{"compound": "CaSc2Hf3Pt4Sn3Bi2Te", "space_group": "P-4m2", "method": "r2SCAN", "net spin moment [μ_B/atom]": 0.00}
{"compound": "Ta-V-Mn compound Ta2VMn3", "space_group": "P-3m1", "method": "r2SCAN", "net spin moment [μ_B/atom]": 0.00}
{"compound": "Sc2Ga2O5 (scandium gallium oxide)", "space_group": "P63/mmc", "method": "HSE06", "net spin moment [μ_B/atom]": 0.00}
{"compound": "CrHfSbO6", "space_group": "P21/c", "method": "r²SCAN+U", "net spin moment [μ_B/atom]": 0.00}
{"compound": "PbHfCl6 (lead hafnium chloride)", "space_group": "R-3", "method": "r²SCAN+rVV10", "net spin moment [μ_B/atom]": 0.00}
{"compound": "TiC (titanium monocarbide)", "space_group": "P63/mmc", "method": "r2SCAN", "net spin moment [μ_B/atom]": 0.00}
{"compound": "GeSbS", "space_group": "Pnna", "method": "HSE06+D3", "net spin moment [μ_B/atom]": 0.00}
{"compound": "LuBi3O6 (lutetium bismuth oxide)", "space_group": "Ia-3", "method": "r2SCAN", "net spin moment [μ_B/atom]": 0.00}